{"formula": "(PHF2)(HPOF2)", "sg": "P-1", "xc": "r²SCAN+rVV10", "cell volume per atom [Å3/atom]": 13.7}
{"formula": "SrEuP2O6", "sg": "P3m1", "xc": "r²SCAN", "cell volume per atom [Å3/atom]": 14.0}
{"formula": "BaCo4O8", "sg": "C2/m", "xc": "r²SCAN", "cell volume per atom [Å3/atom]": 9.8}
{"formula": "HgTi2N2Cl4", "sg": "P21/c", "xc": "r²SCAN+rVV10", "cell volume per atom [Å3/atom]": 20.5}